{"compound": "MgSb2O4", "space_group": "P42/mbc", "system": "Ni on Mg's site, in the growth that favours it most", "method": "r2SCAN with HSE06 band edges", "energy of formation for net charge +2 with the electron chemical potential at the VBM [eV]": -0.18, "energy of formation for net charge +1 with the electron chemical potential at the VBM [eV]": -0.59, "energy of formation for net charge 0 with the electron chemical potential at the VBM [eV]": 0.08, "energy of formation for net charge -1 with the electron chemical potential at the VBM [eV]": 3.76, "energy of formation for net charge -2 with the electron chemical potential at the VBM [eV]": 7.70}